Simulation summary

PBEsol run on monoclinic C6Ge5Si3 (#8), aluminum atom occupying a germanium lattice site (AlGe) (site 5 of 5), 1 in 20 (remark: doubtful: it relaxed to a cell whose proportions differ from the given one's by over 8%) finished: DOS within ~0.4 eV of E_F = 0.072 states/eV per atom
r2SCAN+SOC run on monoclinic In4Rh (#10), neutral indium on the rhodium site (InRh), 30-atom cell finished: DOS within ~0.4 eV of E_F = 0.458 states/eV per atom
r²SCAN run on hcp Ba, neutral neon interstitial (Ne_i), 36-atom cell finished: DOS within ~0.4 eV of E_F = 1.710 states/eV per atom
PBEsol run on hexagonal Al3FeZr2 (#194), nickel atom occupying an aluminum lattice site (NiAl), 1 in 18 (remark: not the ground state; doubtful) finished: DOS within ~0.4 eV of E_F = 0.885 states/eV per atom, DOS spin polarization near E_F = 0.52 %, M_tot per cell = 0.358 Bohr magnetons, largest atomic spin magnetic moment = 0.967 Bohr magnetons
r2SCAN+SOC run on tetragonal CGe3Si4 (#115), phosphorus atom occupying a germanium lattice site (PGe) (site 1 of 2), 1 in 12 finished: DOS within ~0.4 eV of E_F = 0.134 states/eV per atom
rev-vdW-DF2 run on tetragonal NiOTe (#129), nitrogen atom occupying an oxygen lattice site (NO), 12.5% N finished: DOS within ~0.4 eV of E_F = 0.734 states/eV per atom
LDA run on orthorhombic AgAlCaTl2 (#22) finished: DOS within ~0.4 eV of E_F = 0.376 states/eV per atom
GFN1-xTB (tight binding) run on orthorhombic C2GeSi9 (#25), neutral vacancy on the silicon sublattice (VSi) (site 6 of 9), 48-atom cell finished: DOS within ~0.4 eV of E_F = 0.168 states/eV per atom
optB88-vdW run on L12 ZrAl3 (Pm-3m) finished: DOS within ~0.4 eV of E_F = 0.425 states/eV per atom
r2SCAN+rVV10 run on tetragonal BFe2, gold atom occupying an iron lattice site (AuFe), 1 in 16 finished: DOS within ~0.4 eV of E_F = 0.429 states/eV per atom, DOS spin polarization near E_F = -42.86 %, M_tot per cell = 34.98 Bohr magnetons, largest atomic spin magnetic moment = 2.630 Bohr magnetons
HSEsol run on orthorhombic MoRh2 (#62), platinum atom occupying a rhodium lattice site (PtRh) (site 1 of 2), 1 in 16 finished: DOS within ~0.4 eV of E_F = 0.503 states/eV per atom
HSE06 run on orthorhombic Au6BiSb3Sn2 (#38) finished: DOS within ~0.4 eV of E_F = 0.335 states/eV per atom, mixing enthalpy with respect to I4/mmm Au3SnSb2 and I4/mmm Au3SnBi2 = -0.597 meV/atom
TM run on tetragonal Pd4Te (#114) finished: DOS within ~0.4 eV of E_F = 0.456 states/eV per atom
GAM run on Pd6Ag5Sn (P2/m), neutral Sn-on-Ag antisite (next to 2 Ag, 8 Pd and 2 Sn), 24-atom cell finished: DOS within ~0.4 eV of E_F = 0.311 states/eV per atom
PBEsol run on rhombohedral Co7FeSnTa3 (#160) finished: DOS within ~0.4 eV of E_F = 1.258 states/eV per atom, DOS spin polarization near E_F = -22.23 %, largest atomic spin magnetic moment = 1.604 Bohr magnetons, mixing enthalpy with respect to R3m Ta3Fe8Sn and R3m Ta3Co8Sn = 1.777 meV/atom
HISS run on monoclinic Au2Pt7Sr3 (#12), silver atom occupying a gold lattice site (AgAu), 1 in 6 finished: DOS within ~0.4 eV of E_F = 0.381 states/eV per atom